Compound; Case; Method; Remark; Result
Mg_3 cluster on α-cristobalite SiO2(101) (2.4 OSiMe3/nm², 2.4 OH/nm²); lowest total energy among the structures sampled, no cluster-surface reaction; rev-vdW-DF2; "the same calculation in r2SCAN+rVV10 missed its lab check; an atom lies within the surface; may include a change of the surface itself; includes the cost of raising sunken adatoms to the surface"; "binding energy per atom relative to isolated adatoms (positive = bound) 0.12 eV; binding energy of one atom to the rest of the adsorbed cluster, relative to an isolated adatom (positive if bound) 0.32 eV"
cluster of 4 Mn atoms on pristine, unpassivated wurtzite ZnO(10-10); lowest total energy among the structures sampled, no cluster-surface reaction; r2SCAN+rVV10; "this method missed its lab check; the intact adatom is only metastable; rests on an intact structure that is metastable against reacting with the surface"; "binding energy per atom relative to isolated adatoms (positive = bound) 0.19 eV; binding energy of one atom to the rest of the adsorbed cluster, relative to an isolated adatom (positive if bound) 0.32 eV"
a 2-atom In cluster on 4H-SiC(0001), with one H on each top Si atom; lowest form found, unreacted with the surface; HSE06+D3(BJ)//r2SCAN+rVV10; the same calculation in r2SCAN+rVV10 missed its lab check; "binding energy per atom relative to isolated adatoms (positive = bound) 0.57 eV; binding energy of one atom to the rest of the adsorbed cluster, relative to an isolated adatom (positive if bound) 1.14 eV; Eb/n relative to isolated gas-phase atoms (positive = bound) 1.13 eV"
a 3-atom Pd cluster on Pt(111); lowest form found, unreacted with the surface; RPBE; the same calculation in r2SCAN+rVV10 missed its lab check; "binding energy per atom relative to isolated adatoms (positive = bound) 0.09 eV; binding energy of one atom to the rest of the adsorbed cluster, relative to an isolated adatom (positive if bound) 0.19 eV; Eb/n relative to isolated gas-phase atoms (positive = bound) 2.77 eV"
3-atom Ti cluster on the Rh(111) surface; lowest total energy among the structures sampled, no cluster-surface reaction; PBEsol; the same calculation in r2SCAN+rVV10 missed its lab check; "binding energy per atom relative to isolated adatoms (positive = bound) -0.24 eV; formation energy per metal atom (reference: bulk metal) -1.03 eV; Eb/n relative to isolated gas-phase atoms (positive = bound) 6.85 eV"
a 6-atom Al cluster on bare RuO2(110); lowest form found, unreacted with the surface; RPBE; "the same calculation in r2SCAN+rVV10 missed its lab check; a larger cell may hold a lower, longer shape; rests on an intact structure that is metastable against reacting with the surface; the slab's magnetism may be an artefact"; "binding energy per atom relative to isolated adatoms (positive = bound) 0.06 eV; binding energy of one atom to the rest of the adsorbed cluster, relative to an isolated adatom (positive if bound) -0.32 eV; formation energy per metal atom (reference: bulk metal) -0.82 eV; Eb/n relative to isolated gas-phase atoms (positive = bound) 3.97 eV; fragmentation energy into adsorbed clusters of 4 and 2 atoms -0.62 eV; fragmentation energy into adsorbed clusters of 3 and 3 atoms 0.37 eV"
4-atom Sn cluster on bare C54-TiSi2(001); lowest total energy among the structures sampled, no cluster-surface reaction; RPBE; "the same calculation in r2SCAN+rVV10 missed its lab check; the thin slab distorts; the surface is metastable, as it has a lower form"; "binding energy per atom relative to isolated adatoms (positive = bound) -0.10 eV; Eb/n relative to isolated gas-phase atoms (positive = bound) 3.22 eV; fragmentation energy into adsorbed clusters of 2 and 2 atoms -0.26 eV"
a 5-atom Nb cluster on TiN(111), with a full layer of NH in the places of the next N; lowest form found, unreacted with the surface; r2SCAN+rVV10; "this method missed its lab check; a much lower form may have been missed; a larger cell may hold a lower, longer shape; rests on an intact structure that is metastable against reacting with the surface; an idealized termination; the flat form isn't level"; "binding energy per atom relative to isolated adatoms (positive = bound) 0.42 eV; binding energy of one atom to the rest of the adsorbed cluster, relative to an isolated adatom (positive if bound) 0.12 eV; formation energy per metal atom (reference: bulk metal) 1.94 eV; Eb/n relative to isolated gas-phase atoms (positive = bound) 4.82 eV; fragmentation energy into adsorbed clusters of 3 and 2 atoms 0.37 eV"